Simulation summary

rhombohedral In2O3 by PBEsol+D3 → formation enthalpy -1.68 eV atom⁻¹; vs experiment: formation enthalpy = -925.92 kJ/mol (α, 298 K)
Ca9SnGe2O3 [P-3m1] by SevenNet-l3i5 (machine-learned potential) → formation enthalpy -1.59 eV atom⁻¹
CoMnP [Pnma] by MACE-MPA-0 (machine-learned potential) → formation enthalpy -0.67 eV atom⁻¹
Sn2CSi9 [P3] by LDA (remark: doubtful: it includes the strain energy of another functional's geometry) → formation enthalpy 0.14 eV atom⁻¹